rev-vdW-DF2 on r2SCAN+rVV10 geometries predicts that one Mg atom on free-standing pristine monolayer GaSe (remark: not checked against measurements; a trap on the path costs more to leave) has a barrier to pass through the sheet from where it lands of 1.71 eV.
r2SCAN+rVV10 predicts that one Pd atom on free-standing graphene with a six-atom hole (one ring) whose 6 rim atoms each carry one H (remark: not checked against measurements) has a barrier to pass through the sheet from where it lands of 0.71 eV.